DFT results

Compound; Theory; Remark; Metal work function after separation from the dielectric [eV]; Unrelaxed interfacial separation energy per unit area [J m-2]
crystalline WZrC2 on top of a-ZrO2, interfacial oxygen 2 nm⁻²; DFT-r2SCAN; a learned potential made the glass; 5.084; 3.644